Task: estimate the r²SCAN result for orthorhombic BaGaSbO in Pmn2_1.
Answer: density 5.49 g/cm³, energy above competing phases 9 meV/atom and cohesive energy 4.22 eV/atom

Task: estimate the r²SCAN result for hexagonal BaPt3P4 in P6/mmm.
Answer: density 7.72 g/cm³, cohesive energy 4.82 eV/atom and states at Fermi level 0.043 per eV per atom

Q: What does r²SCAN give for NaYPdSn in F-43m?
A: The density is 6.84 g/cm³, the energy above competing phases is 107 meV/atom and the cohesive energy is 3.77 eV/atom.

Q: What does r²SCAN give for orthorhombic CaSi2B2O8 in Pnma?
A: The density is 2.99 g/cm³, the energy above competing phases is -13 meV/atom and the cohesive energy is 6.57 eV/atom.
As measured, CaSi2B2O8 (Pnma) has a density of 3 g/cm³ (danburite, 298 K, specific gravity).

Q: What does r²SCAN give for tetragonal LaLu5Os2Rh2 in P4/mmm?
A: The density is 12.34 g/cm³, the energy above competing phases is 37 meV/atom, the cohesive energy is 5.83 eV/atom and the states at Fermi level is 0.55 per eV per atom.

Task: estimate the r²SCAN result for tetragonal Sr2TiGeO6 in P4/mmm.
Answer: density 5.67 g/cm³, energy above competing phases 31 meV/atom and cohesive energy 5.88 eV/atom

Task: estimate the r²SCAN result for PbS in I4/m.
Answer: density 6.90 g/cm³ and cohesive energy 3.52 eV/atom
When PbS (Fm-3m) is measured, the cohesive energy is 574.2 kJ/mol (298 K). When PbS (galena, Fm-3m) is measured, the density is 7.57 g/cm³ (295.55 K, natural galena).

Q: What does BEEF-vdW give for cubic BaAl2 in Fd-3m?
A: The density is 4.13 g/cm³ and the states at Fermi level is 0.59 per eV per atom.

Q: What does r2SCAN+rVV10 give for rhombohedral Zr4P3Te2 in R3m?
A: The density is 5.94 g/cm³, the energy above competing phases is 10 meV/atom, the cohesive energy is 5.80 eV/atom and the states at Fermi level is 0.35 per eV per atom.

Task: estimate the r2SCAN+rVV10 result for CuAl2Ge2As5 in C2.
Answer: density 4.79 g/cm³, energy above competing phases 23 meV/atom and cohesive energy 3.76 eV/atom

Task: estimate the r²SCAN result for orthorhombic RuOsB4 in Pmm2.
Answer: density 10.23 g/cm³, energy above competing phases -8 meV/atom, cohesive energy 6.81 eV/atom and states at Fermi level 0.19 per eV per atom

Task: estimate the r²SCAN result for cubic Ca3AlN in Pm-3m.
Answer: density 2.28 g/cm³, energy above competing phases 79 meV/atom, cohesive energy 3.52 eV/atom and states at Fermi level 0.60 per eV per atom

Task: estimate the r²SCAN result for Li2Pt2H3 in Cmmm.
Answer: density 10.67 g/cm³, energy above competing phases 19 meV/atom, cohesive energy 3.54 eV/atom and states at Fermi level 0.17 per eV per atom

Task: estimate the r2SCAN+rVV10 result for rhombohedral RbCrSe2 in R-3m.
Answer: density 5.03 g/cm³, energy above competing phases -38 meV/atom and cohesive energy 3.60 eV/atom

Q: What does r²SCAN give for NaLi2Cl3 in Cmc21?
A: The density is 1.74 g/cm³, the energy above competing phases is 33 meV/atom and the cohesive energy is 3.40 eV/atom.

Task: estimate the r²SCAN result for tetragonal K3Zn2F7 in I4/mmm.
Answer: density 3.66 g/cm³, energy above competing phases -1 meV/atom and cohesive energy 3.83 eV/atom

Q: What does r²SCAN give for hexagonal LuRh3Be2 in P6/mmm?
A: The density is 10.10 g/cm³, the energy above competing phases is 94 meV/atom, the cohesive energy is 5.39 eV/atom and the states at Fermi level is 0.44 per eV per atom.

Q: What does r²SCAN give for cubic Li2PdSn in F-43m?
A: The density is 6.24 g/cm³, the energy above competing phases is -28 meV/atom, the cohesive energy is 3.22 eV/atom and the states at Fermi level is 0.33 per eV per atom.

Task: estimate the r²SCAN result for monoclinic NaYBr4 in P2/c.
Answer: density 3.67 g/cm³, energy above competing phases 13 meV/atom and cohesive energy 3.78 eV/atom

Q: What does r2SCAN+rVV10 give for SbTeI in R3m?
A: The density is 5.65 g/cm³, the energy above competing phases is -24 meV/atom and the cohesive energy is 2.51 eV/atom.
In experiments on SbTeI (Pnma), the density is 5.96 g/cm³ (298 K, X-ray).

Q: What does r²SCAN give for tetragonal Na2PbSCl2 in I4/mmm?
A: The density is 4.02 g/cm³, the energy above competing phases is 61 meV/atom and the cohesive energy is 3.31 eV/atom.

Q: What does r²SCAN give for orthorhombic Y4ScGaGe2 in Cmcm?
A: The density is 5.18 g/cm³, the energy above competing phases is 28 meV/atom, the cohesive energy is 4.69 eV/atom and the states at Fermi level is 0.47 per eV per atom.

Q: What does r2SCAN+rVV10 give for triclinic BaAl2TeI6 in P1?
A: The density is 3.84 g/cm³ and the cohesive energy is 3.15 eV/atom.

Task: estimate the r²SCAN result for cubic LiIr2Sn in Fm-3m.
Answer: density 14.46 g/cm³ and states at Fermi level 0.234 per eV per atom

Q: What does r²SCAN give for monoclinic Na3CdTcO6 in C2?
A: The density is 4.32 g/cm³, the energy above competing phases is 126 meV/atom and the cohesive energy is 4.06 eV/atom.

Q: What does r²SCAN give for rhombohedral LiGdS2 in R-3m?
A: The density is 4.53 g/cm³, the energy above competing phases is -32 meV/atom and the cohesive energy is 4.95 eV/atom.

Q: What does r2SCAN+rVV10 give for monoclinic LiPF6 in P2_1/c?
A: The density is 2.87 g/cm³, the energy above competing phases is 35 meV/atom and the cohesive energy is 4.28 eV/atom.
In the lab, LiPF6 (R-3) shows a density of 2.84 g/cm³.

Task: estimate the r²SCAN result for hexagonal YCo3B2 in P6/mmm.
Answer: density 7.42 g/cm³, energy above competing phases 34 meV/atom, cohesive energy 5.52 eV/atom and states at Fermi level 0.32 per eV per atom

Task: estimate the r²SCAN result for Pt5P2 in C2/c.
Answer: density 15.91 g/cm³, energy above competing phases -104 meV/atom, cohesive energy 5.47 eV/atom and states at Fermi level 0.40 per eV per atom

Q: What does GGA-PBEsol give for rhombohedral K4Cu3Sn20 in R3?
A: The density is 5.37 g/cm³ and the states at Fermi level is 0.34 per eV per atom.

Q: What does r²SCAN give for LaScN2 in R-3m?
A: The density is 5.95 g/cm³, the energy above competing phases is 191 meV/atom and the cohesive energy is 6.04 eV/atom.

Q: What does GGA-PBEsol give for orthorhombic Zn3F7 in Pmmm?
A: The density is 4.07 g/cm³ and the states at Fermi level is 0.33 per eV per atom.